First-principles data

* IrNi5Pd2Si8 (Cm, #8): DFT-PBEsol average distance d_avg from Ni to the 10 nearest atoms 2.517 Å, average distance d_avg from Ir to the 10 nearest atoms 2.567 Å
* Ni3PdGeSi3 (Pm): DFT-PBEsol average distance d_avg from Ni to the 10 nearest atoms 2.519 Å, average distance d_avg from Pd to the 10 nearest atoms 2.585 Å